We ran DFT (PBEsol) on Co3Fe (C2/c) and found that its density of states within about 0.2 eV of the Fermi energy is 0.964 states/eV per atom, its spin polarisation of the electronic states near the Fermi level is -59.84 % and its highest spin moment of any atom is 2.461 Bohr magnetons.
When a (110)-oriented surface of NiPt2Fe (Pmmm) (d_slab = 4.3 Å) is calculated with optB88-vdW, the density of states within about 0.2 eV of the Fermi energy is 1.199 states/eV per atom, the spin polarisation of the electronic states near the Fermi level is -45.54 % and the highest spin moment of any atom is 3.208 Bohr magnetons.
We ran DFT (r2SCAN) on the (100) surface of RuCuAl4 (I422) (11.9 Å film) and found that its density of states within about 0.2 eV of the Fermi energy is 0.434 states/eV per atom.
We ran DFT (r2SCAN) on a (110)-cut slab of Ni3Pd (t_film ≈ 8 Å, surface ∥ parent {111}_cubic, outermost Pd → In) and found that its density of states within about 0.2 eV of the Fermi energy is 0.934 states/eV per atom, its spin polarisation of the electronic states near the Fermi level is -62.50 % and its highest spin moment of any atom is 0.809 Bohr magnetons.
When a (11-20)-cut slab of manganese antimonide (approx. thickness 8 Å, Ni instead of the outermost Mn) is calculated with DFT (PBEsol), the density of states within about 0.2 eV of the Fermi energy is 0.772 states/eV per atom, the spin polarisation of the electronic states near the Fermi level is -5.49 % and the highest spin moment of any atom is 2.517 Bohr magnetons.
We ran PW91 on the (11-20) surface of WMoN2 (P63/mmc) (7.2 Å film) and found that its density of states within about 0.2 eV of the Fermi energy is 0.581 states/eV per atom.
We ran DFT (PBEsol) on a (010)-oriented surface of Cu5Ni (C2/m) (d_slab = 15.1 Å) (remark: doubtful) and found that its density of states within about 0.2 eV of the Fermi energy is 0.447 states/eV per atom.
When a (100)-oriented surface of Zr3Si2 (P4/mbm) (d_slab = 3.6 Å) is calculated with DFT (LDA), the density of states within about 0.2 eV of the Fermi energy is 1.242 states/eV per atom.
We ran DFT (PBEsol) on a (001)-oriented surface of Co3Fe2 (I4/mmm) (d_slab = 21.3 Å) and found that its density of states within about 0.2 eV of the Fermi energy is 0.721 states/eV per atom, its spin polarisation of the electronic states near the Fermi level is -58.33 % and its highest spin moment of any atom is 2.731 Bohr magnetons.
We ran DFT (PBE) on a (001)-cut slab of gold (approx. thickness 12 Å, Ta instead of the outermost Au) and found that its density of states within about 0.2 eV of the Fermi energy is 1.233 states/eV per atom.
When the (10-11) surface of rhombohedral Bi (R-3m) (7.5 Å film) is calculated with DFT (PBE) (remark: doubtful), the density of states within about 0.2 eV of the Fermi energy is 0.186 states/eV per atom.
When a (100)-oriented surface of rutile-type palladium(II) fluoride (d_slab = 4.8 Å) is calculated with DFT (PBEsol), the density of states within about 0.2 eV of the Fermi energy is 0.903 states/eV per atom.
When a (110)-oriented surface of Heusler AlRu2Ti (d_slab = 8.5 Å) is calculated with r2SCAN+SOC, the density of states within about 0.2 eV of the Fermi energy is 0.626 states/eV per atom.
When the (010) surface of NbAl (Cmmm) (6.4 Å film) is calculated with r2SCAN+rVV10, the density of states within about 0.2 eV of the Fermi energy is 0.635 states/eV per atom.
We ran DFT (PBEsol) on a (010)-oriented surface of Co2Fe3 (Fmmm) (d_slab = 7.9 Å) and found that its density of states within about 0.2 eV of the Fermi energy is 1.143 states/eV per atom, its spin polarisation of the electronic states near the Fermi level is -52.04 % and its highest spin moment of any atom is 2.681 Bohr magnetons.
When a (10-10)-oriented surface of D019 SnNi3 (d_slab = 9.1 Å) is calculated with DFT (LDA), the density of states within about 0.2 eV of the Fermi energy is 1.012 states/eV per atom.
We ran LDA (VWN) on a (111)-oriented surface of GaLa3 (Pm-3m) (d_slab = 5.7 Å) and found that its density of states within about 0.2 eV of the Fermi energy is 1.326 states/eV per atom.
When MnTiSe3 (R3m) is calculated with rev-vdW-DF2 (remark: not the ground state), the density of states within about 0.2 eV of the Fermi energy is 0.656 states/eV per atom, the spin polarisation of the electronic states near the Fermi level is 45.21 % and the highest spin moment of any atom is 3.866 Bohr magnetons.
We ran DFT (PBE) on a (001)-oriented surface of Ni2BaAs2 (C2/m) (d_slab = 11.9 Å) and found that its density of states within about 0.2 eV of the Fermi energy is 0.677 states/eV per atom.
When a two-dimensional crystal of 3R-tantalum disulfide (1-layer-thick film) is calculated with revPBE, the density of states within about 0.2 eV of the Fermi energy is 0.728 states/eV per atom.
We ran DFT (PBE) on a (001)-cut slab of magnesium oxide (approx. thickness 8 Å, Ni instead of the outermost Mg) and found that its density of states within about 0.2 eV of the Fermi energy is 0.294 states/eV per atom, its spin polarisation of the electronic states near the Fermi level is -51.45 % and its highest spin moment of any atom is 1.359 Bohr magnetons.
We ran DFT (PBEsol) on the (111) surface of Co3Al (Pm-3m) (6.1 Å film) and found that its density of states within about 0.2 eV of the Fermi energy is 1.415 states/eV per atom, its spin polarisation of the electronic states near the Fermi level is -74.55 % and its highest spin moment of any atom is 1.553 Bohr magnetons.
We ran DFT (PBE) on a (100)-oriented surface of MoHfSi (Pnma) (d_slab = 13.8 Å) and found that its density of states within about 0.2 eV of the Fermi energy is 0.530 states/eV per atom.
When the (11-20) surface of HfWC (P3m1) (7.7 Å film) is calculated with DFT (PBE), the density of states within about 0.2 eV of the Fermi energy is 0.694 states/eV per atom.
We ran DFT (LDA) on a (010)-oriented surface of ordered WGe0.5Si1.5 (Cmmm) (d_slab = 11.9 Å) and found that its density of states within about 0.2 eV of the Fermi energy is 0.495 states/eV per atom.
We ran DFT (r2SCAN) on a (010)-cut slab of ordered Sn0.5Ge0.25Si0.25 (~8 Å thick, indexed on the ordered crystal's axes) (remark: doubtful) and found that its density of states within about 0.2 eV of the Fermi energy is 0.447 states/eV per atom.
When a (100)-cut slab of tungsten phosphide (roughly 11 angstroms thick) is calculated with revPBE, the density of states within about 0.2 eV of the Fermi energy is 0.467 states/eV per atom.
We ran DFT (PBE) on the (11-20) surface of AlZr (P-6m2) (10.8 Å film) and found that its density of states within about 0.2 eV of the Fermi energy is 0.790 states/eV per atom.
When NbTaHfC3 (Imm2) is calculated with WC, the density of states within about 0.2 eV of the Fermi energy is 0.295 states/eV per atom.
We ran DFT (PBEsol) on a (100)-oriented surface of NiCoGeSi (P21) (d_slab = 4.6 Å) and found that its density of states within about 0.2 eV of the Fermi energy is 0.635 states/eV per atom.
We ran PW91 on a (100)-oriented surface of Ni2LaGe2 (I4/mmm) (d_slab = 4.2 Å) and found that its density of states within about 0.2 eV of the Fermi energy is 0.889 states/eV per atom.
When a (11-20)-oriented surface of VTaC2 (R-3m) (d_slab = 4.6 Å) is calculated with DFT (PBE), the density of states within about 0.2 eV of the Fermi energy is 0.615 states/eV per atom.